Calculated properties

1. Mo3Si (space group Pm-3n), Fe migration by the vacancy mechanism, on Mo's site, paired with a vacancy of Mo: optB86b-vdW on r²SCAN geometries (remark: the same calculation in r2SCAN missed its lab check; an upper bound) diffusion activation energy at constant vacancy concentration 2.00 eV
2. hexagonal Ti2AlC (space group #194), Ni diffusion via vacancies, on the Al sublattice, in a pair with one Al vacancy: r2SCAN (remark: this method missed its lab check; a lower path may be missing) diffusion activation energy at constant vacancy concentration 0.73 eV
3. cubic purple gold (space group #225), Hf diffusion via vacancies, on the Al sublattice, in a pair with one Al vacancy: optB86b-vdW on r²SCAN geometries (remark: the same calculation in r2SCAN missed its lab check) diffusion activation energy at constant vacancy concentration 0.82 eV
4. Ta2AlC (space group P63/mmc), Os migration by the vacancy mechanism, on Al's site, paired with a vacancy of Al: RPBE on r²SCAN geometries (remark: the same calculation in r2SCAN missed its lab check) diffusion activation energy at constant vacancy concentration 1.05 eV
5. cubic rhodium aluminide (space group #221), Co diffusion via vacancies, on the Rh sublattice, in a pair with one Rh vacancy: r2SCAN (remark: this method missed its lab check; an upper bound) diffusion activation energy at constant vacancy concentration 3.62 eV
6. trigonal niobium subnitride (space group #162), Be diffusion via vacancies, on the Nb sublattice, in a pair with one Nb vacancy: PBEsol on r²SCAN geometries (remark: the same calculation in r2SCAN missed its lab check) diffusion activation energy at constant vacancy concentration 2.32 eV
7. cubic hafnium monocarbide (space group #225), Mo diffusion via vacancies, on the Hf sublattice, in a pair with one Hf vacancy: PBEsol on r²SCAN geometries (remark: the same calculation in r2SCAN missed its lab check; a lower path may be missing) diffusion activation energy at constant vacancy concentration 5.10 eV
8. cubic Mo3Al (space group #223), Cu diffusion via vacancies, on the Mo sublattice, in a pair with one Mo vacancy: optB86b-vdW on r²SCAN geometries (remark: the same calculation in r2SCAN missed its lab check; an upper bound) diffusion activation energy at constant vacancy concentration 2.30 eV
9. tetragonal niobium trialuminide (space group #139), Be diffusion via vacancies, on the Al sublattice, in a pair with one Al vacancy: r2SCAN (remark: this method missed its lab check) diffusion activation energy at constant vacancy concentration 1.37 eV
10. hexagonal tantalum diboride (space group #191), Hf diffusion via vacancies, on the Ta sublattice, in a pair with one Ta vacancy: r2SCAN (remark: this method missed its lab check; the ideal crystal is unstable in this method) diffusion activation energy at constant vacancy concentration 6.47 eV
11. cubic ruthenium monoaluminide (space group #221), In diffusion via vacancies, on the Ru sublattice, in a pair with one Ru vacancy: optB86b-vdW on r²SCAN geometries (remark: the same calculation in r2SCAN missed its lab check; an upper bound) diffusion activation energy at constant vacancy concentration 2.14 eV
12. orthorhombic titanium disilicide (space group #63), Ir diffusion via vacancies, substituting for Ti, with an Ti vacancy partner, cell setting a < c < b: PBEsol on r²SCAN geometries (remark: the same calculation in r2SCAN missed its lab check) diffusion activation energy at constant vacancy concentration 4.00 eV
13. trigonal tungsten semicarbide (space group #162), vanadium diffusion via vacancies, on the W sublattice, in a pair with one W vacancy: r2SCAN (remark: this method missed its lab check) diffusion activation energy at constant vacancy concentration 2.58 eV
14. IrO2 (space group P42/mnm), Zr migration by the vacancy mechanism, on Ir's site, paired with a vacancy of Ir: PBEsol on r²SCAN geometries (remark: the same calculation in r2SCAN missed its lab check; a structure wasn't relaxed in its final electronic state) diffusion activation energy at constant vacancy concentration 4.63 eV
15. trigonal Ni2Al3 (space group #164), In diffusion via vacancies, starting from an In_Ni–V_Ni pair, whose minimum-energy arrangement puts In on the Al sublattice: RPBE on r²SCAN geometries (remark: the same calculation in r2SCAN missed its lab check; an upper bound) diffusion activation energy at constant vacancy concentration 1.41 eV
16. orthorhombic iridium monosilicide (space group #62), Be diffusion via vacancies, Si sublattice, paired with V_Si, lattice parameters b < a < c: RPBE on r²SCAN geometries (remark: the same calculation in r2SCAN missed its lab check) diffusion activation energy at constant vacancy concentration 0.63 eV
17. orthorhombic zirconium disilicide (space group #63), In diffusion via vacancies, substitutional on the Si site, bound to V_Si, lattice parameters c < a < b: RPBE on r²SCAN geometries (remark: the same calculation in r2SCAN missed its lab check) diffusion activation energy at constant vacancy concentration 1.03 eV
18. orthorhombic rhodium monosilicide (space group #62), Ge diffusion via vacancies, Si sublattice, paired with V_Si, lattice parameters b < a < c: RPBE on r²SCAN geometries (remark: the same calculation in r2SCAN missed its lab check) diffusion activation energy at constant vacancy concentration 0.89 eV
19. Ti3SiC2 (space group P63/mmc), Mn migration by the vacancy mechanism, on Si's site, paired with a vacancy of Si: r2SCAN (remark: this method missed its lab check) diffusion activation energy at constant vacancy concentration 0.79 eV
20. ZrN (space group Fm-3m), Cd migration by the vacancy mechanism, on Zr's site, paired with a vacancy of Zr: PBEsol on r²SCAN geometries (remark: the same calculation in r2SCAN missed its lab check) diffusion activation energy at constant vacancy concentration 4.04 eV
21. RuSi (space group Pm-3m), Ag migration by the vacancy mechanism, on Si's site, paired with a vacancy of Si: PBEsol on r²SCAN geometries (remark: the same calculation in r2SCAN missed its lab check; may not be converged with the cell's size) diffusion activation energy at constant vacancy concentration 2.71 eV
22. cubic OsAl (space group #221), Mn diffusion via vacancies, on the Os sublattice, in a pair with one Os vacancy: optB86b-vdW on r²SCAN geometries (remark: the same calculation in r2SCAN missed its lab check; an upper bound) diffusion activation energy at constant vacancy concentration 2.75 eV
23. cubic hafnium mononitride (space group #225), Rh diffusion via vacancies, on the Hf sublattice, in a pair with one Hf vacancy: RPBE on r²SCAN geometries (remark: the same calculation in r2SCAN missed its lab check) diffusion activation energy at constant vacancy concentration 2.61 eV
24. orthorhombic dinickel silicide (space group #62), Pt diffusion via vacancies, Ni sublattice, paired with V_Ni, lattice parameters b < a < c: PBEsol on r²SCAN geometries (remark: the same calculation in r2SCAN missed its lab check) diffusion activation energy at constant vacancy concentration 1.19 eV
25. hexagonal zirconium boride (space group #191), Li diffusion via vacancies, on the Zr sublattice, in a pair with one Zr vacancy: RPBE on r²SCAN geometries (remark: the same calculation in r2SCAN missed its lab check; may not be converged with the cell's size; a lower, disordered structure isn't counted) diffusion activation energy at constant vacancy concentration 4.77 eV
26. tetragonal copper dialuminide (space group #140), Ir diffusion via vacancies, starting from an Ir_Al–V_Al pair, whose minimum-energy arrangement puts Ir on the Cu sublattice: r2SCAN (remark: this method missed its lab check; a lower, disordered structure isn't counted) diffusion activation energy at constant vacancy concentration 0.91 eV
27. Ti2N (space group P42/mnm), Ga migration by the vacancy mechanism, on Ti's site, paired with a vacancy of Ti: r2SCAN (remark: this method missed its lab check) diffusion activation energy at constant vacancy concentration 1.90 eV
28. cubic tantalum monocarbide (space group #225), Sn diffusion via vacancies, on the C sublattice, in a pair with one C vacancy: PBEsol on r²SCAN geometries (remark: the same calculation in r2SCAN missed its lab check) diffusion activation energy at constant vacancy concentration 3.08 eV
29. hexagonal dipalladium silicide (space group #189), W diffusion via vacancies, on the Pd sublattice, in a pair with one Pd vacancy: r2SCAN (remark: this method missed its lab check) diffusion activation energy at constant vacancy concentration 1.39 eV
30. cubic niobium(IV) carbide (space group #225), Ir diffusion via vacancies, on the Nb sublattice, in a pair with one Nb vacancy: PBEsol on r²SCAN geometries (remark: the same calculation in r2SCAN missed its lab check; the ideal crystal is unstable in this method) diffusion activation energy at constant vacancy concentration 4.01 eV
31. cubic zirconium monocarbide (space group #225), Cd diffusion via vacancies, on the C sublattice, in a pair with one C vacancy: RPBE on r²SCAN geometries (remark: the same calculation in r2SCAN missed its lab check) diffusion activation energy at constant vacancy concentration 3.01 eV
32. Mo2C (space group Pbcn), Re migration by the vacancy mechanism, on Mo's site, paired with a vacancy of Mo, axes a < c < b: r2SCAN (remark: this method missed its lab check) diffusion activation energy at constant vacancy concentration 2.53 eV